First-principles data

CuCr2S2Te2 in Cm (-1.5% biaxial strain in the (100) plane) was studied in MACE-MPA-0 (machine-learned potential), where its strain-induced change in total energy equals 2.933 meV atom⁻¹ and its average of the two in-plane principal stresses (tension taken as positive) equals -1.525 GPa.
LiZnNbO4 in P4122 (+1.6% uniaxial strain along [001]) was studied in PET-OMAD-S (machine-learned potential), where its strain-induced change in total energy equals 0.749 meV atom⁻¹ and its uniaxial stress σ (positive in tension) equals 1.415 GPa.
Within rSCAN, CdAl4O7 in C2/c (+1.2% uniaxial strain along [100]) is found to have a strain-induced change in total energy of 0.628 meV atom⁻¹ and a uniaxial stress σ (positive in tension) of 1.619 GPa.
rhombohedral ordered Sc0.5In0.5N in #166 ((0001) in-plane biaxial strain of +1.5%) was studied in PBEsol, where its strain-induced change in total energy equals 6.865 meV atom⁻¹ and its average of the two in-plane principal stresses (tension taken as positive) equals 6.231 GPa.
tetragonal rhenium nitride tetrachloride in #79 ([001] axis strained uniaxially by +0.8%) was studied in r²SCAN+rVV10, where its strain-induced change in total energy equals 0.201 meV atom⁻¹ and its uniaxial stress σ (positive in tension) equals 0.430 GPa.
monoclinic ordered Sn0.25Ge0.125Si0.625 in #8 ([001] axis strained uniaxially by +0.8%) was studied in PBEsol, where its strain-induced change in total energy equals 0.386 meV atom⁻¹ and its uniaxial stress σ (positive in tension) equals 0.706 GPa.
Within PET-OMAD-S (machine-learned potential), tetragonal Ba3Mo2O7 in #139 (-3% biaxial strain parallel to (110), zero out-of-plane strain) is found to have a strain-induced change in total energy of 28.59 meV atom⁻¹ and an average of the two in-plane principal stresses (tension taken as positive) of -11.62 GPa.
An atomically thin sheet of HfZrSeS3O2 (strained +1% along both in-plane axes) was studied in PET-OMat-S (machine-learned potential), where its strain-induced change in total energy equals 1.574 meV atom⁻¹ and its avg. in-plane σ_2D (tension > 0) equals 1.130 N/m.
tetragonal SrCu2O2 in #141 ((110) in-plane biaxial strain of +1%) was studied in rigid-ion Morse (force field) (remark: doubtful: it relaxed to a cell whose proportions differ from the given one's by over 8%), where its strain-induced change in total energy equals 1.076 meV atom⁻¹ and its average of the two in-plane principal stresses (tension taken as positive) equals 1.255 GPa.
Within PET-OMat-S (machine-learned potential), rhombohedral FeCo6 in #166 (+1.5% biaxial strain parallel to (0001), zero out-of-plane strain) is found to have a strain-induced change in total energy of 6.623 meV atom⁻¹ and an average of the two in-plane principal stresses (tension taken as positive) of 6.229 GPa.
cubic Mg3CTe in #221 ((001) in-plane biaxial strain of +1.6%) was studied in PBEsol, where its strain-induced change in total energy equals 3.966 meV atom⁻¹ and its average of the two in-plane principal stresses (tension taken as positive) equals 2.194 GPa.
Within PET-OMAD-S (machine-learned potential), Ta2Nb4AsP5 in Imm2 (-0.75% biaxial strain in the (001) plane) is found to have a strain-induced change in total energy of 1.727 meV atom⁻¹ and an average of the two in-plane principal stresses (tension taken as positive) of -2.398 GPa.
Within PET-OMat-S (machine-learned potential), CuAu-ordered GaAlAs2 in P-4m2 (+2% biaxial strain in the (001) plane) is found to have a strain-induced change in total energy of 5.959 meV atom⁻¹ and an average of the two in-plane principal stresses (tension taken as positive) of 1.977 GPa.
cubic perovskite potassium trifluorozincate (under uniaxial strain of -2.25% in the [001] direction, other dimensions fixed) was studied in PBE, where its strain-induced change in total energy equals 3.440 meV atom⁻¹ and its uniaxial stress σ (positive in tension) equals -3.052 GPa.
Sn2PtS3Se3 in Cm (+0.8% biaxial strain in the (001) plane) was studied in r²SCAN+rVV10, where its strain-induced change in total energy equals 1.435 meV atom⁻¹ and its average of the two in-plane principal stresses (tension taken as positive) equals 1.233 GPa.
tetragonal MnFeCo3Ni3 in #115 ((001) in-plane biaxial strain of +2.4%) was studied in PET-OMat-S (machine-learned potential), where its strain-induced change in total energy equals 5.642 meV atom⁻¹ and its average of the two in-plane principal stresses (tension taken as positive) equals 3.277 GPa.
epsilon-elemental iron ([11-20] axis strained uniaxially by +1.5%) was studied in EAM (force field), where its strain-induced change in total energy equals 0.474 meV atom⁻¹ and its uniaxial stress σ (positive in tension) equals 0.616 GPa.
trigonal Al6PAs3Sb2 in #156 ((10-10) in-plane biaxial strain of +0.8%) was studied in PBE, where its strain-induced change in total energy equals 1.257 meV atom⁻¹ and its average of the two in-plane principal stresses (tension taken as positive) equals 1.016 GPa.
rock-salt lead(II) selenide in #225 (+1.6% biaxial strain parallel to (001), zero out-of-plane strain) was studied in GFN1-xTB (tight binding), where its strain-induced change in total energy equals 11.52 meV atom⁻¹ and its average of the two in-plane principal stresses (tension taken as positive) equals 4.256 GPa.
Within SevenNet-l3i5 (machine-learned potential), orthorhombic MoCr3 in #65 ([010] axis strained uniaxially by +2%) is found to have a strain-induced change in total energy of 2.733 meV atom⁻¹ and a uniaxial stress σ (positive in tension) of 3.502 GPa.
orthorhombic Mo2Fe in #69 ([001] axis strained uniaxially by +2%) was studied in PET-OMat-S (machine-learned potential), where its strain-induced change in total energy equals 3.087 meV atom⁻¹ and its uniaxial stress σ (positive in tension) equals 3.525 GPa.
Within PET-OMat-S (machine-learned potential), PtNi2 in P2/m (+1.5% biaxial strain in the (001) plane) is found to have a strain-induced change in total energy of 6.732 meV atom⁻¹ and an average of the two in-plane principal stresses (tension taken as positive) of 5.504 GPa.
rhombohedral ordered Sn0.25Si0.25Ge0.5 in #160 ((0001) in-plane biaxial strain of -1%) was studied in PET-MAD-S 1.6 (machine-learned potential), where its strain-induced change in total energy equals 1.951 meV atom⁻¹ and its average of the two in-plane principal stresses (tension taken as positive) equals -1.311 GPa.
A sheet of La2GeBr2 (+2.4% biaxial strain in its plane) was studied in r2SCAN, where its strain-induced change in total energy equals 8.977 meV atom⁻¹ and its avg. in-plane σ_2D (tension > 0) equals 1.769 N/m.
PtNi3 in C2/m (+0.5% uniaxial strain along [001]) was studied in MEAM (force field), where its strain-induced change in total energy equals 0.228 meV atom⁻¹ and its uniaxial stress σ (positive in tension) equals 1.216 GPa.
Within PBEsol, orthorhombic Na4AgF3Br2 in #71 ([010] axis strained uniaxially by -2%) is found to have a strain-induced change in total energy of 1.105 meV atom⁻¹ and a uniaxial stress σ (positive in tension) of -1.000 GPa.
Within MACE-MPA-0 (machine-learned potential), tetragonal SrPt2As2 in #129 ((001) in-plane biaxial strain of -3%) is found to have a strain-induced change in total energy of 10.86 meV atom⁻¹ and an average of the two in-plane principal stresses (tension taken as positive) of -2.868 GPa.
trigonal WSi3C4 in #156 ((0001) in-plane biaxial strain of +2.25%) was studied in r2SCAN (remark: doubtful), where its strain-induced change in total energy equals 17.73 meV atom⁻¹.
Within PET-OMAD-S (machine-learned potential), rhombohedral La3ScO6 in #148 (-1.5% biaxial strain parallel to (11-20), zero out-of-plane strain) is found to have a strain-induced change in total energy of 5.621 meV atom⁻¹ and an average of the two in-plane principal stresses (tension taken as positive) of -3.846 GPa.
RbKAs2F12 in P-1 (+0.8% biaxial strain in the (001) plane) was studied in MACE-MPA-0 (machine-learned potential), where its strain-induced change in total energy equals 0.198 meV atom⁻¹ and its average of the two in-plane principal stresses (tension taken as positive) equals 0.266 GPa.
rhombohedral Sc2InAlN4 in #166 (+2.4% biaxial strain parallel to (0001), zero out-of-plane strain) was studied in PBEsol (remark: doubtful), where its strain-induced change in total energy equals 19.42 meV atom⁻¹.
InGa2ScN4 in P3m1 (+0.5% uniaxial strain along [0001]) was studied in PBEsol, where its strain-induced change in total energy equals 0.214 meV atom⁻¹ and its uniaxial stress σ (positive in tension) equals 1.113 GPa.